Calculated properties

compound	space group	functional	result
orthorhombic Ca2Pt(201) surface	Pnma	r2SCAN	work function 2.8 eV
V15AlB16	Pmm2	r2SCAN	volume 9 Å³/atom